DFT results

La3Y3Bi3Te2Se (space group Cm)
functional: PBEsol
N(E) within ~0.4 eV of E_F: 0.475 states/eV per atom

NiPd3Si8 (space group Pm-3m)
functional: HSE06
remark: doubtful
N(E) within ~0.4 eV of E_F: 0.239 states/eV per atom

Ru2PdPtO8 (space group Immm)
functional: optB86b-vdW
N(E) within ~0.4 eV of E_F: 0.612 states/eV per atom

MoRu3 (space group Pm-3m)
functional: r2SCAN
N(E) within ~0.4 eV of E_F: 0.895 states/eV per atom
frequency of the highest optical mode at Γ in the computed cell: 227.2 1/cm